- Rh4YCe3P4 (space group C2): r²SCAN formation energy from the elements -1.4 eV atom⁻¹
- W2NbZrN4 (space group P-6m2): HSE06 (remark: doubtful: it includes the strain energy of another functional's geometry) formation energy from the elements -0.7 eV atom⁻¹
- PbBiPd14As4 (space group Cmmm): PBEsol formation energy from the elements -0.3 eV atom⁻¹
- NiHfGe2 (space group P4/nmm): HSE06 (remark: doubtful: it includes the strain energy of another functional's geometry) formation energy from the elements -0.5 eV atom⁻¹
- ZnAl2SeTe3 (space group P1): PBEsol+D3(BJ) formation energy from the elements -0.4 eV atom⁻¹
- Al2Zr2Si2C5 (space group R-3m): AM05 (remark: doubtful: it includes the strain energy of another functional's geometry) formation energy from the elements -0.3 eV atom⁻¹
- Ta2Ru3IrAl2 (space group P4mm): r²SCAN formation energy from the elements -0.7 eV atom⁻¹
- ThNiPb (space group F-43m): r2SCAN+rVV10 formation energy from the elements -0.6 eV atom⁻¹
- TiSiO4 (space group I41md): SCAN (remark: doubtful: it includes the strain energy of another functional's geometry) formation energy from the elements -3.1 eV atom⁻¹
- Pb5STe2Se2 (space group Imm2): HSE06 formation energy from the elements -0.5 eV atom⁻¹
- Cu4Sn3Pb5 (space group P-43m): HSE06 formation energy from the elements 0.1 eV atom⁻¹
- VMg5O6 (space group C2/m): mBEEF (remark: doubtful: it includes the strain energy of another functional's geometry) formation energy from the elements -2.9 eV atom⁻¹
- Cu6Y6Te2Se (space group P-62m): r²SCAN formation energy from the elements -0.8 eV atom⁻¹
- Cd5Zn3S8 (space group Pm): SevenNet-l3i5 (machine-learned potential) formation energy from the elements -0.7 eV atom⁻¹
- MgZnGaPN4 (space group Pc): PET-OMAD-S+D3(BJ) (machine-learned potential) formation energy from the elements -0.8 eV atom⁻¹
- HfLu4N4 (space group I4/m): PBEsol formation energy from the elements -1.7 eV atom⁻¹
- In2TeSe (space group R-3m): r²SCAN formation energy from the elements -0.5 eV atom⁻¹
- La2MgCa (space group P4/mmm): r²SCAN formation energy from the elements 0.0 eV atom⁻¹
- RuCr3V2Mn2 (space group Pmmm): r²SCAN (remark: doubtful) formation energy from the elements -0.1 eV atom⁻¹
- SrH2PbO2Br2 (space group Cm): MACE-MPA-0 (machine-learned potential) formation energy from the elements -1.7 eV atom⁻¹
- GaNi3Te2 (space group P63/mmc): r2SCAN+rVV10 formation energy from the elements -0.3 eV atom⁻¹
- SnAuSbTe3 (space group P21/m): vdW-DF2 (remark: doubtful: it includes the strain energy of another functional's geometry) formation energy from the elements 0.2 eV atom⁻¹
- Cs2GeF2Cl4 (space group I4/mmm): PBEsol formation energy from the elements -1.9 eV atom⁻¹
- VNb2ZrN4 (space group Imm2): r²SCAN formation energy from the elements -1.4 eV atom⁻¹